Computed values

double perovskite Ba2NbO6Sc by r2SCAN -> total magnetic moment per atom 0.00 μB/atom
AcB2N5O2P2 (Pmn21, #31) by r2SCAN -> total magnetic moment per atom 0.00 μB/atom
ErIr2Sc (Fm-3m, #225) by r2SCAN (remark: 4f moments left out) -> total magnetic moment per atom 0.00 μB/atom
CsCl-type strontium telluride (Pm-3m, #221) by r2SCAN+rVV10 -> total magnetic moment per atom 0.00 μB/atom
F6PbZn (R-3, #148) by optB86b-vdW -> total magnetic moment per atom 0.00 μB/atom
Si5O(AsO4)6 (R-3) by r2SCAN -> total magnetic moment per atom 0.00 μB/atom
Ca3Be2F10 (P-1) by r2SCAN+rVV10 -> total magnetic moment per atom 0.00 μB/atom
BLiO18Si8 (P1, #1) by r2SCAN -> total magnetic moment per atom 0.00 μB/atom
HgCl2 (P-3m1) by rev-vdW-DF2 -> total magnetic moment per atom 0.00 μB/atom
Ca3Pd (Pnma, #62) by r2SCAN -> total magnetic moment per atom 0.00 μB/atom
F6MgPb (R-3, #148) by r2SCAN -> total magnetic moment per atom 0.00 μB/atom
In4Ir4Sc (P-3m1, #164) by r2SCAN -> total magnetic moment per atom 0.00 μB/atom
Cd7LiO32PdRh15 (Cm, #8) by r2SCAN -> total magnetic moment per atom 0.00 μB/atom
B2 RuTi (Pm-3m, #221) by r2SCAN+rVV10 -> total magnetic moment per atom 0.00 μB/atom
Cs2GeI4 (I4/mmm, #139) by optB86b-vdW -> total magnetic moment per atom 0.00 μB/atom
AuB4N4Rb (Pmm2, #25) by r2SCAN+rVV10 -> total magnetic moment per atom 0.00 μB/atom